Calculated properties

TlSb2O4Br (space group P4/mmm, No. 123)
functional: evGW0@r2SCAN
onset of strong absorption (10 per μm): 3.010 eV
reflectance at 589 nm: 19.73 %
refractive index at 589 nm: 2.599
extinction coefficient at 589 nm: 0.000
refractive index at 193 nm: 2.737
extinction coefficient at 193 nm: 1.901

BeTe (space group P4_2/mnm, No. 136)
functional: evGW0@r2SCAN
onset of strong absorption (10 per μm): 4.780 eV
reflectance at 589 nm: 19.31 %
refractive index at 589 nm: 2.568
extinction coefficient at 589 nm: 0.000
refractive index at 193 nm: 3.120
extinction coefficient at 193 nm: 3.281
expt.: BeTe (F-43m): refractive index 2.65 (at 589 nm)

YBiCu2O4 (space group P-3m1, No. 164), superlattice with 1/1 periodicity
functional: r²SCAN
onset of strong absorption (10 per μm): 2.605 eV
reflectance at 589 nm: 21.04 %
refractive index at 589 nm: 2.694
extinction coefficient at 589 nm: 0.035
refractive index at 193 nm: 1.859
extinction coefficient at 193 nm: 1.247

MgSn2S2Se (space group I4/mmm)
functional: PBE0
onset of strong absorption (10 per μm): 2.175 eV
reflectance at 589 nm: 37.52 %
refractive index at 589 nm: 4.141
extinction coefficient at 589 nm: 0.285
refractive index at 193 nm: 1.547
extinction coefficient at 193 nm: 1.943

LiRhSe2 (space group R-3m)
functional: DFT-LDA
onset of strong absorption (10 per μm): 0.954 eV
reflectance at 589 nm: 46.38 %
refractive index at 589 nm: 3.794
extinction coefficient at 589 nm: 2.306
refractive index at 193 nm: 1.702
extinction coefficient at 193 nm: 1.926

BeO (space group P4_2/mnm, No. 136)
functional: DFT-LDA
onset of strong absorption (10 per μm): 8.035 eV
reflectance at 589 nm: 7.344 %
refractive index at 589 nm: 1.744
extinction coefficient at 589 nm: 0.000
refractive index at 193 nm: 1.926
extinction coefficient at 193 nm: 0.000
expt.: BeO (hexagonal, P63mc): refractive index 1.719 (293 K)

Li2TiF6 (space group Fm-3m, No. 225)
functional: SCAN
onset of strong absorption (10 per μm): 5.614 eV
reflectance at 589 nm: 5.200 %
refractive index at 589 nm: 1.591
extinction coefficient at 589 nm: 0.000
refractive index at 193 nm: 1.750
extinction coefficient at 193 nm: 0.827

Rb2NaInCl6 (space group Fm-3m)
functional: GW (G0W0 from HSE06)
onset of strong absorption (10 per μm): 7.398 eV
reflectance at 589 nm: 5.208 %
refractive index at 589 nm: 1.591
extinction coefficient at 589 nm: 0.000
refractive index at 193 nm: 1.777
extinction coefficient at 193 nm: 0.000

Cs2HgTe2 (space group I4/mmm, No. 139)
functional: evGW0@r2SCAN
onset of strong absorption (10 per μm): 4.523 eV
reflectance at 589 nm: 9.617 %
refractive index at 589 nm: 1.899
extinction coefficient at 589 nm: 0.000
refractive index at 193 nm: 1.081
extinction coefficient at 193 nm: 1.308

Cs2TiF6 (space group Fm-3m, No. 225)
functional: HSE
onset of strong absorption (10 per μm): 7.515 eV
reflectance at 589 nm: 3.666 %
refractive index at 589 nm: 1.474
extinction coefficient at 589 nm: 0.000
refractive index at 193 nm: 1.646
extinction coefficient at 193 nm: 0.000

SrHgF4 (space group P4/mmm, No. 123)
functional: r²SCAN
onset of strong absorption (10 per μm): 4.400 eV
reflectance at 589 nm: 6.164 %
refractive index at 589 nm: 1.661
extinction coefficient at 589 nm: 0.000
refractive index at 193 nm: 1.653
extinction coefficient at 193 nm: 0.396

LiSrBi (space group P63/mmc)
functional: DD-RSH-CAM
onset of strong absorption (10 per μm): 2.000 eV
reflectance at 589 nm: 41.35 %
refractive index at 589 nm: 4.501
extinction coefficient at 589 nm: 0.663
refractive index at 193 nm: 0.844
extinction coefficient at 193 nm: 1.734

LiSrP (space group P6_3/mmc, No. 194), keeping the LiSrAs lattice
functional: DD-RSH-CAM
onset of strong absorption (10 per μm): 2.874 eV
reflectance at 589 nm: 25.84 %
refractive index at 589 nm: 3.067
extinction coefficient at 589 nm: 0.010
refractive index at 193 nm: 1.752
extinction coefficient at 193 nm: 1.879

KRbHgTe (space group F-43m, No. 216)
functional: HSE
onset of strong absorption (10 per μm): 2.769 eV
reflectance at 589 nm: 21.25 %
refractive index at 589 nm: 2.710
extinction coefficient at 589 nm: 0.000
refractive index at 193 nm: 1.845
extinction coefficient at 193 nm: 1.105

Rb2CsIrO6 (space group Fm-3m, No. 225)
functional: SCAN0
onset of strong absorption (10 per μm): 3.109 eV
reflectance at 589 nm: 17.97 %
refractive index at 589 nm: 2.472
extinction coefficient at 589 nm: 0.000
refractive index at 193 nm: 1.502
extinction coefficient at 193 nm: 0.005

CaHgF4 (space group P4/mmm)
functional: r2SCAN+D3(BJ)
onset of strong absorption (10 per μm): 4.594 eV
reflectance at 589 nm: 6.074 %
refractive index at 589 nm: 1.654
extinction coefficient at 589 nm: 0.000
refractive index at 193 nm: 1.659
extinction coefficient at 193 nm: 0.369

K2Rb2SSe (space group P4mm, No. 99)
functional: MS2
onset of strong absorption (10 per μm): 3.424 eV
reflectance at 589 nm: 11.73 %
refractive index at 589 nm: 2.042
extinction coefficient at 589 nm: 0.000
refractive index at 193 nm: 1.384
extinction coefficient at 193 nm: 1.039

Rb2NaAlCl6 (space group Fm-3m, No. 225)
functional: GGA-PBEsol
onset of strong absorption (10 per μm): 5.962 eV
reflectance at 589 nm: 8.219 %
refractive index at 589 nm: 1.804
extinction coefficient at 589 nm: 0.000
refractive index at 193 nm: 2.209
extinction coefficient at 193 nm: 0.166

KCaSb (space group P4/nmm)
functional: r²SCAN
onset of strong absorption (10 per μm): 2.414 eV
reflectance at 589 nm: 26.54 %
refractive index at 589 nm: 3.123
extinction coefficient at 589 nm: 0.062
refractive index at 193 nm: 0.984
extinction coefficient at 193 nm: 1.108